First-principles data

Cu2MnTe2 (space group #166) by DFT-r2SCAN → magnetization M 0.00 μ_B/atom
LiTlSe (space group #129) by DFT-r2SCAN → magnetization M 0.00 μ_B/atom
SmIr3B2 (space group #191) by DFT-r2SCAN (remark: 4f moments left out) → magnetization M 0.00 μ_B/atom
LaMgRu (space group #12) by DFT-r2SCAN → magnetization M 0.00 μ_B/atom
Ga8ZrGe3Br32 (space group #12) by HSE06+D3 (remark: the magnetic order is undecided) → magnetization M 0.05 μ_B/atom
olivine-type Er2ZnS4 by r2SCAN+rVV10 (remark: 4f moments left out) → magnetization M 0.00 μ_B/atom
K2AuP (space group #63) by DFT-r2SCAN → magnetization M 0.00 μ_B/atom
Hf4ZnN2 (space group #63) by r2SCAN+rVV10 → magnetization M 0.00 μ_B/atom